At the r2SCAN meta-GGA level, La$_{2}$Mg$_{3}$Ge$_{3}$ in P2/m shows a ΔH$_{f}$ of -0.69 eV/atom.

At the r2SCAN meta-GGA level, K$_{4}$MnGa$_{3}$O$_{8}$(OH)$_{4}$ in P$\bar{4}$ shows a ΔH$_{f}$ of -1.65 eV/atom.

According to r2SCAN meta-GGA, ZrCo$_{3}$ in R$\bar{3}$m has a ΔH$_{f}$ of -0.16 eV/atom.

At the r2SCAN meta-GGA level, Hf$_{2}$GeO$_{2}$ in P$\bar{1}$ shows a ΔH$_{f}$ of -2.50 eV/atom.

According to r2SCAN+rVV10, IrO(NO$_{3}$)$_{2}$ in P2$_{1}$/m has a ΔH$_{f}$ of -0.34 eV/atom.

According to r2SCAN+rVV10, Tm$_{2}$GeTe$_{4}$ in Pnma has a ΔH$_{f}$ of -1.09 eV/atom.

At the r2SCAN+rVV10 level, ZnCr$_{2}$ZrSe$_{6}$ in Cm shows a ΔH$_{f}$ of -1.04 eV/atom.

According to r2SCAN+rVV10, TiSeF$_{8}$ in I$\bar{4}$ has a ΔH$_{f}$ of -2.75 eV/atom.

According to r2SCAN meta-GGA, VCrBC in Cmcm has a ΔH$_{f}$ of -0.53 eV/atom.

At the r2SCAN meta-GGA level, HfTaCr$_{4}$ in F$\bar{4}$3m shows a ΔH$_{f}$ of 0.06 eV/atom.

According to r2SCAN+U, Al$_{2}$Ti$_{3}$O$_{5}$ in P$\bar{1}$ has a ΔH$_{f}$ of -2.66 eV/atom.

According to r2SCAN+rVV10, InAlO$_{3}$ in P6$_{3}$/mmc has a ΔH$_{f}$ of -2.61 eV/atom.

According to r2SCAN meta-GGA, Y2BeSi2 in C2/m has a ΔH$_{f}$ of -0.65 eV/atom.

According to r2SCAN meta-GGA, SrZnTe$_{2}$ in Pmn2$_{1}$ (spin polarization neglected) has a ΔH$_{f}$ of -1.26 eV/atom.

According to r2SCAN+U, Al$_{2}$Mo$_{4}$O$_{9}$ in P$\bar{3}$c1 has a ΔH$_{f}$ of -2.38 eV/atom.

According to r2SCAN meta-GGA, MoCoPt$_{2}$ in Pmmn has a ΔH$_{f}$ of -0.23 eV/atom.

According to r2SCAN meta-GGA, TcRu$_{3}$ in P$\bar{6}$m2 has a ΔH$_{f}$ of -0.04 eV/atom.

According to r2SCAN+rVV10, CdSn$_{2}$As$_{2}$ in R3m has a ΔH$_{f}$ of -0.08 eV/atom.

According to r2SCAN+U, Mn$_{2}$ZrO$_{4}$ in P4$_{1}$22 has a ΔH$_{f}$ of -2.75 eV/atom.

At the r2SCAN+rVV10 level, ZnGe$_{2}$P$_{2}$ in P$\bar{3}$m1 shows a ΔH$_{f}$ of 0.08 eV/atom.

At the r2SCAN meta-GGA level, Co$_{2}$NiCu$_{5}$ in R$\bar{3}$m shows a ΔH$_{f}$ of 0.05 eV/atom.

At the r2SCAN+rVV10 level, Hg$_{2}$OS in P1 shows a ΔH$_{f}$ of -0.55 eV/atom.

At the r2SCAN meta-GGA level, Mn$_{5}$FeIr$_{2}$ in P4/mmm shows a ΔH$_{f}$ of -0.31 eV/atom.

At the r2SCAN meta-GGA level, Fe$_{6}$GaAl$_{5}$ in Cmmm shows a ΔH$_{f}$ of -0.23 eV/atom.